Formula & Symmetry & Case & Theory & Remark & me* [m0] & experiment \\
\hline
WZ AlAs & - & - & PW91 & doubtful & 0.30 & AlAs (F-43m): electron mass = 0.71 m_e (low temperature) \\
Sc₂TaNbO₈ & P2 & (1,1) superlattice & PBE & - & 1.95 & - \\
RbKNb₂O₆ & Pma2 & (2,2) superlattice & PBEsol & doubtful & 0.45 & - \\
AlInGa₂As₄ & P-4m2 & (1,1) superlattice & PBEsol & - & 0.03 & - \\